Computed values

| formula | space group | theory | remark | mean distance from the V site to its 12 nearest neighbours [Å] |
|---|---|---|---|---|
| monoclinic intermetallic V₃Fe₂Co₃ | Pm, monoclinic | DFT (PBEsol) | doubtful | 2.590 |